{"formula": "intermetallic CoPt₂Al₄", "sg": "P2/m", "xc": "GAM", "remark": "doubtful: it includes the strain energy of another functional's geometry", "energy of mixing from Pt3Al4 and Co3Al4 in the R-3m structure [meV/atom]": -22.55}
{"formula": "intermetallic Co₂PtAl₄", "sg": "C2/m", "xc": "PET-OMat-S (machine-learned potential)", "remark": "doubtful", "energy of mixing from Pt3Al4 and Co3Al4 in the R-3m structure [meV/atom]": 20.23}